Simulation summary

When holes in Nb₄AlC₃ MAX phase is calculated with r2SCAN with spin–orbit coupling (remark: The undoped crystal's own electrons and holes change the coefficient by 10 μV/K or more up to 10²¹ per cm³ at 300 K, up to 10²¹ at 600 K and up to 10²¹ at 900 K, and the second set's often at heavier doping and lower temperature too. Those values, of which some even have their sign reversed, hang on the overlap, and on giving electrons and holes the same relaxation time. r2SCAN can close a real gap. HSE06 gives these bands no gap), the Seebeck coefficient at 300 K (doping 1e+18 per cm³) is -13 μV/K, the Seebeck coefficient at 300 K (doping 1e+19 per cm³) is -13 μV/K, the Seebeck coefficient at 300 K (doping 1e+20 per cm³) is -13 μV/K and the Seebeck coefficient at 300 K (doping 1e+21 per cm³) is -14 μV/K.